{"compound": "WRu12", "space_group": "Im-3", "method": "GGA-PBEsol", "Poisson's ratio νH in the Hill approximation": 0.374, "polycrystalline P-wave velocity [km/s]": 5.820, "transverse acoustic velocity vT in polycrystalline form [km/s]": 2.610, "Debye temperature from elastic constants [K]": 363.6}
{"compound": "YNp3H8", "space_group": "Pm-3m", "method": "DFT-LDA", "Poisson's ratio νH in the Hill approximation": 0.347, "polycrystalline P-wave velocity [km/s]": 3.616, "transverse acoustic velocity vT in polycrystalline form [km/s]": 1.748, "Debye temperature from elastic constants [K]": 261.9}